Computed values

With PBEsol, we obtain for NbCrMo4 (space group Cmmm, No. 65) a lowest zone-center optical phonon frequency (negative if imaginary) of 174.9 cm^-1.
Calculations on Pb2Cr3As2O2 (space group I-4m2, No. 119) (biaxial ε∥ = -1%, (001) plane) with LDA yield a calculated bandgap energy of 0.00 eV.
With HSE06+D3, we obtain for Zr2PtS6 (space group P-31m, No. 162) a strong-absorption onset (α = 10 μm⁻¹) of 2.329 eV, an optical reflectivity at a wavelength of 589 nm of 31.66 %, a RI at 589 nm of 3.573, a k (589 nm) of 0.019, a RI at 193 nm of 2.021 and a k (193 nm) of 1.749.
With MACE-MPA-0 (machine-learned potential), we obtain for Mg4Ta2O9 (space group P3c1, No. 158) a lowest zone-center optical phonon frequency (negative if imaginary) of 63.42 cm^-1.
Calculations on Co5Al6 (space group Immm, No. 71) (ε_[100] = -0.8%, uniaxial) with HSE12s yield a volume per atom of 11.8 Å3/atom.
With r²SCAN+rVV10, we obtain for ZnMn2TiO6 (space group R3, No. 146) (biaxial ε∥ = +0.75%, (0001) plane) (remark: doubtful) a hole effective mass (harmonic mean over directions) of 2.885 m_0.
Calculations on CuInBr4 (space group C2/m, No. 12) (biaxial ε∥ = -2.4%, (100) plane) with r²SCAN+D3(BJ) yield a volume per atom of 25.9 Å3/atom.
With MACE-MPA-0 (machine-learned potential), we obtain for Mg2Ni2Al (space group Immm) (+2.25% shear strain between [001] and [100]) a strain energy of 1.067 meV atom⁻¹ and a shear stress τ of 0.975 GPa.
With TASK, we obtain for MnCo2Ge (space group Fm-3m) (-0.8% biaxial strain in the (001) plane) a net magnetization of 1.30 μB/atom. In the lab, unstrained MnCo2Ge (Fm-3m) shows a saturation moment per atom of 1.28 μB.
Calculations on V5Ta (space group P-62m) with r²SCAN+rVV10 yield a formation energy from the elements of 0.31 eV/atom.
Calculations on BaPb3S4 (space group Cmmm) with AM05 yield a bulk modulus K of 53 GPa.
Calculations on Ga7AlTe3Se5 (space group P3m1, No. 156) (+1.5% biaxial (0001) strain at constant perpendicular cell length) with r²SCAN+D3(BJ) yield an electron effective mass m* of 0.14 m_0.
Calculations on Ba2FePbO6 (space group Fm-3m) with PBEsol+U (remark: not the ground state) yield a net magnetization of 0.40 μB/atom.
With LAK, we obtain for Cr3Rh4 (space group I4/mmm, No. 139) (biaxial ε∥ = -3%, (001) plane) a calculated bandgap energy of 0.00 eV.
Calculations on YbPt5 (space group P6/mmm, No. 191) with PET-OMat-S (machine-learned potential) yield a formation energy from the elements of -0.67 eV/atom.
Calculations on Ti3Ru (space group Fm-3m, No. 225) (10 GPa) with HSE06 yield a calculated bandgap energy of 0.00 eV.
With r²SCAN, we obtain for Ir6Al5Si (space group Cmmm, No. 65) a density of states N(E) averaged over approximately EF ± 0.4 eV of 0.454 states/eV per atom.
With PBEsol, we obtain for TaRu2P2 (space group P-3m1) (on the lattice of TaNi2P2) a density of states N(E) averaged over approximately EF ± 0.2 eV of 0.628 states/eV per atom.
With LDA, we obtain for ZrAu3S4 (space group P-43m) a formation energy from the elements of -0.48 eV/atom.
Calculations on Na4UO5 (space group I4/m) with PBEsol yield a lowest zone-center optical phonon frequency (negative if imaginary) of 107.5 cm^-1, a mean high-frequency relative permittivity of 3.524, an orientationally averaged refractive index in the long-wavelength limit of 1.877 and a Δn (ne − no) of 0.107.
Calculations on Na2VS2F (space group C2/m, No. 12) (16 GPa) with r²SCAN yield a density of states N(E) averaged over approximately EF ± 0.4 eV of 0.273 states/eV per atom and a largest local magnetic moment (spin contribution) of 1.434 μ_B.
Calculations on Ag8Ga (space group I4/mmm, No. 139) with vdW-DF2 yield a formation energy from the elements of 0.02 eV/atom.
Calculations on BaGeO3 (space group R-3m, No. 166) (using the BaSiO3 cell parameters) with r²SCAN yield a Voigt–Reuss–Hill shear modulus of 101.3 GPa, a polycrystalline Young's modulus (Hill) of 260.3 GPa, a C11 of 328.4 GPa, a C12 of 125.8 GPa and a C13 of 114.2 GPa.
Calculations on ZnTiH6 (space group Fm-3m, No. 225) with PET-MAD-S 1.6 (machine-learned potential) (remark: without LO-TO splitting) yield a highest phonon wavenumber at q = 0 (without LO–TO splitting) of 1852 cm^-1.
With EV93, we obtain for TlNaZn3O4 (space group Cm, No. 8) a calculated bandgap energy of 2.22 eV.
With r²SCAN, we obtain for MnAl (space group P4/mmm, No. 123) (parallel spin alignment) a density of states N(E) averaged over approximately EF ± 0.4 eV of 0.521 states/eV per atom, a spin polarization near EF of -42.30 % and a largest local magnetic moment (spin contribution) of 2.791 μ_B. As measured, MnAl (τ, P4/mmm) has an ordered moment of 1.94 μB (for Mn).
Calculations on CoFe2Ni9 (space group P4/mmm, No. 123) with PBEsol yield a density ρ of 9.197 g/cm^3, a mean nearest-neighbour distance of 2.455 angstrom, a lattice constant a of 3.476 angstrom, a cell length c of 10.45 angstrom and a mean distance between the iron site and the 12 closest atoms of 2.462 angstrom.
Calculations on CaNiO2 (space group P4/mmm, No. 123) with r²SCAN yield a net magnetization of 0.00 μB/atom.
Calculations on Nb10Pb7 (space group P-31m) with PBEsol yield a density of states N(E) averaged over approximately EF ± 0.4 eV of 0.655 states/eV per atom.
Calculations on K4Ag3AuZr2S8 (space group C2, No. 5) with PBEsol yield a minimum distance from S to its nearest neighbors of 2.417 angstrom and a maximum distance from S to its first-shell neighbors of 2.550 angstrom.
With PBEsol, we obtain for Pb2Sb2Te3S2 (space group Cm, No. 8) (remark: doubtful: the gap is so narrow that the bands may be crossed or inverted) a calculated minimum vertical band gap of 0.230 eV.
With rSCAN, we obtain for CrH3 (space group Pm-3m, No. 221) a net magnetization of 0.66 μB/atom.